Simulation summary

## Ge₃Ni₄SiZr₃ in Imm2
DFT (r2SCAN) results
E_form: -0.79 eV/atom

## Li₄SSe in P4/mmm, point defect Cl_S, 1 in 4
DFT (r2SCAN) results
remark: doubtful
⟨d⟩ from the doped site to its 8 NNs: 2.669 Å